First-principles data

decomposition of adsorbed SiN(C(CH3)(NCH3))(CH3) to adsorbed Me-amd and an adsorbed silicon atom on Ru(10-11), Me-amd: N,N'-dimethylacetamidinate by harmonic transition-state theory on r2SCAN+rVV10//rev-vdW-DF2 (remark: the same calculation in rev-vdW-DF2 missed its lab check on barriers) → log10(k_f/s⁻¹) at 200 °C 5.4, log10(k_f/s⁻¹) at 300 °C 6.9, log10(k_f/s⁻¹) at 400 °C 8.0, log10 of the reverse rate constant in s⁻¹ at 300 °C, per site at unit coverages 2.8
the reaction MoOI* → MoI* + O* on Mo(111) by harmonic transition-state theory on RPBE//rev-vdW-DF2 → log10(k_f/s⁻¹) at 200 °C 5.0, log10(k_f/s⁻¹) at 300 °C 6.4, log10(k_f/s⁻¹) at 400 °C 7.4, log10 of the reverse rate constant in s⁻¹ at 300 °C, per site at unit coverages 10.7
conversion of surface-bound CO to surface C and surface O on rhodium (111) already carrying 9.9 CO per square nanometre, A = 1.01 nm² by harmonic transition-state theory on r2SCAN+rVV10//rev-vdW-DF2 (remark: the same calculation in rev-vdW-DF2 missed its lab check on clean surfaces' barriers; the slab's lower magnetic state isn't used) → log10(k_f/s⁻¹) at 200 °C -23.9, log10(k_f/s⁻¹) at 300 °C -17.5, log10(k_f/s⁻¹) at 400 °C -13.0, log10 of the reverse rate constant in s⁻¹ at 300 °C, per site at unit coverages -3.4, log10 of the reactive sticking probability at 300 °C, assuming no blocking by the layer -18.9
reaction SiH3N(CH3)2* → N(CH3)2* + SiH3* on Si/Ti-terminated C54-TiSi2(131) (axes a < b < c) by harmonic transition-state theory on RPBE//rev-vdW-DF2 → log10(k_f/s⁻¹) at 200 °C 12.0, log10(k_f/s⁻¹) at 300 °C 12.2, log10(k_f/s⁻¹) at 400 °C 12.3, log10 of the reverse rate constant in s⁻¹ at 300 °C, per site at unit coverages 4.2, log10 of the reactive sticking coefficient at 300 °C -1.0